Computed values

1. isolated neutral Sc–Au atom pair, lowest electronic state found, relative to the separate atoms: scalar-relativistic Hartree-Fock (remark: not checked against measurements) pair interaction energy at an interatomic distance of 0.7 Å 712.4 eV, pair interaction energy at an interatomic distance of 0.8 Å 417.9 eV, pair interaction energy at an interatomic distance of 0.9 Å 253.9 eV, pair interaction energy at an interatomic distance of 1 Å 159.1 eV, pair interaction energy at an interatomic distance of 1.1 Å 101.9 eV, pair interaction energy at an interatomic distance of 1.2 Å 66.24 eV
2. isolated neutral S–Ge atom pair, lowest electronic state found, relative to the separate atoms: scalar-relativistic CCSD(T) (remark: not checked against measurements) pair interaction energy at an interatomic distance of 0.2 Å 9650.5 eV, pair interaction energy at an interatomic distance of 0.25 Å 5996.2 eV, pair interaction energy at an interatomic distance of 0.3 Å 3871.3 eV, pair interaction energy at an interatomic distance of 0.35 Å 2614.8 eV, pair interaction energy at an interatomic distance of 0.4 Å 1844.8 eV, pair interaction energy at an interatomic distance of 0.45 Å 1352.0 eV